Computed values

cubic diamond (C), substitutional Au impurity (AuC), 1 × 10^20 defects per cm^3, each with charge -1 and 2 unpaired electrons, no phonon scattering by free carriers; HSE06 (partly with r2SCAN force constants) + T-matrix and Boltzmann transport (remark: the same calculation in r2SCAN missed its lab check on dopants that give free carriers; leaves out scattering by the defect's spin or reorientation; rough, as its spin state depends on the k-points); lattice thermal conductivity at 300 K with defect scattering from the mass difference only 519 W/m-K; LTC at 300 K with the defect modelled solely by changes in interatomic force constants 430 W/m-K
4H-SiC (space group P63mc), vacancy on C's site, 4H polytype, quasi-cubic (k) C site, charge +2, no free-carrier scattering, 1e20 defects/cm³, averaged over directions; HSE06 (partly with r2SCAN force constants) + T-matrix and Boltzmann transport (remark: the same calculation in r2SCAN missed its lab check on dopants that give free carriers; the defect's scattering is probably a little low; from a small supercell, whose images affect the defect strongly; a lower structure may have been missed; this charge state may not be the stable one); phonon thermal conductivity kph at 300 K for a Casimir length of 20 nm 25.0 W/m-K; phonon thermal conductivity kph at 300 K for a Casimir length of 100 nm 50.9 W/m-K; phonon thermal conductivity kph at 300 K for a Casimir length of 1000 nm 87.5 W/m-K
wurtzite AlN (space group P63mc), interstitial Fe, neutral, 2 unpaired electrons, 1e20 defects/cm³; PBEsol (partly with r2SCAN force constants) + T-matrix and Boltzmann transport (remark: the same calculation in r2SCAN missed its lab check; leaves out scattering by the defect's spin or reorientation); lattice thermal conductivity perpendicular to the c axis at 300 K 123 W/m-K; κL ∥ c at 300 K 121 W/m-K
ZnInGaO4 (space group No. 160), Na incorporated on the Ga sublattice (NaGa), orientationally averaged, ordered configuration, 1×10²⁰ cm⁻³ defects in the -2 charge state, without scattering by free carriers; r2SCAN + T-matrix and Boltzmann transport (remark: this method missed its lab check on dopants that give free carriers; the real, disordered material conducts heat much less well); lattice thermal conductivity at 300 K with defect scattering from the mass difference only 24.2 W/m-K
B4 ZnO, Ta incorporated on the Zn sublattice (TaZn), defect charge +3, conc. 1E20 cm-3, w/o free-carrier scattering, directional avg.; HSE06 (partly with r2SCAN force constants) + T-matrix and Boltzmann transport (remark: the same calculation in r2SCAN missed its lab check on dopants that give free carriers; the defect's scattering is probably a little low); phonon thermal conductivity kph at 300 K for a Casimir length of 20 nm 7.29 W/m-K; phonon thermal conductivity kph at 300 K for a Casimir length of 100 nm 11.2 W/m-K; phonon thermal conductivity kph at 300 K for a Casimir length of 1000 nm 16.0 W/m-K